Calculated properties

Ti2Ni2InSb in I-42d, no. 122
functional: DFT-r2SCAN
E_form: -0.5 eV atom⁻¹

Fe4(OH)12·H2O in P1
functional: r²SCAN+U
E_form: -1.3 eV atom⁻¹

NaBaB5O9 in P21/c, no. 14
functional: DFT-r2SCAN
E_form: -2.7 eV atom⁻¹

silver chromium diselenide in P63/mmc, no. 194
functional: DFT-r2SCAN
E_form: -0.6 eV atom⁻¹

Sc5Sb2As in Pnma, no. 62
functional: DFT-r2SCAN
E_form: -1.1 eV atom⁻¹

Li2CrUSe4 in P2/m
functional: DFT-r2SCAN
E_form: -1.3 eV atom⁻¹

K2NaBiF6 in P21/c, no. 14
functional: DFT-r2SCAN
E_form: -2.8 eV atom⁻¹

Cs2Au2ThSe4 in C2/m, no. 12
functional: r²SCAN+rVV10
E_form: -1.2 eV atom⁻¹